DFT results

Formula & Space group & System & Functional & Result \\
\hline
tetragonal CoSr₂Si₂O₇ & P-42₁m, No. 113 & (110)-oriented surface, outermost layer SiO, subsurface 2 O, from the bulk band edges & r²SCAN+U & E_vac − E_CBM 1.88 eV \\
orthorhombic RhCo₂YSi₂ & Imma, No. 74 & (011)-oriented surface, outermost layer half a layer of Co, subsurface Y & DFT (r2SCAN) & outward relaxation of surface Co atoms relative to the slab center -0.08 angstrom \\